Compound & Space group & Case & Functional & Remark & CBM effective mass [m0] \\
\hline
Ca2ZnO3 & P-3m1 & - & WC & - & 0.38 \\
Cs3TaSe4 & I-42m & at 1.5 GPa & GLLB-SC & - & 1.17 \\
Ca3Nb2O8 & R-3m & - & mBJ & doubtful & 2.17 \\
Ba3ZnAs2O & P4/mmm & external pressure of 0.5 GPa & LDA & - & 0.28 \\
CS2 & Cmce & at 3 GPa & HSE06+D3(BJ) & - & 0.92 \\
Rb2GeH5F & I4mm & - & LDA & - & 0.51 \\
Sn3Si3N8 & C2 & - & GLLB-SC & - & 0.28 \\
SrBaHf2O6 & P4/mmm & - & rev-vdW-DF2 & - & 0.48 \\
Pb3SnTi2O9 & P4/mmm & external pressure of 1.5 GPa & SCAN & - & 0.75 \\
Li4In2Al2Se3S5 & P1 & +0.5% biaxial strain in the (100) plane & r²SCAN & - & 0.36 \\
SBN50 & P2/m & +2.4% biaxial strain parallel to (100) & r²SCAN & - & 0.81 \\
C22H10Cl4N2 & P-1 & - & HSE06+D3(BJ) & - & 2.35 \\
Ba2ZnO3 & Immm & +1% strain applied along the [100] axis & r²SCAN & - & 0.62 \\
indium sulphide & Cc & -1.5% strain applied along the [010] axis & mBEEF & - & 0.28 \\
PbCdS2 & I-42d & on the lattice of PbZnS2 & PBEsol & - & 0.37 \\
Sr3SnHf2O9 & P4/mmm & at 1.5 GPa & TPSS & - & 0.42 \\
Mg3MnO4 & Cmmm & - & HSE06 & not the ground state & 0.34 \\
Sn3S4Se2 & - & ultrathin sheet & r²SCAN & doubtful & 0.36 \\
H4SnNI3 & R3 & - & PBEsol+D3(BJ) & - & 0.23 \\
CN & Pnnm & external pressure of 4 GPa & HSE06 & doubtful: the k-points may have missed a band edge, or a crossing of bands & 0.99 \\
Mg2YSbO6 & R3 & shear strain of +2.4% between the [0001] and [1-100] directions & HSE06 & - & 0.43 \\
ScPb2NbO6 & Amm2 & - & PBEsol & doubtful & 1.01 \\
HP1-SiS2 & P21/c & -2.4% uniaxial strain along [001] & vdW-DF-C09 & - & 0.52 \\
Sn2SSeTe2 & P1 & - & PBEsol & - & 0.10 \\